Al substituting for Si at the coherent interface of C54 TiSi2(001) with O-terminated α-quartz SiO2(0001), most stable site, one solute atom per 0.59 nm², matched at 1:1 surface cells, rotated by 0.1°, SiO2 strained by -2.9% and -3.4%, with a the shortest axis and c the longest by r2SCAN (remark: an idealized interface, with no sites tried inside the SiO2) → distance between the aluminum solute and its closest oxygen neighbor 1.77 angstrom, q_Bader of the Al solute 2.44 e, magnetic moment of the Al solute (Hirshfeld) 0.00 μB, Voronoi cell volume of the Al solute 11.2 Å3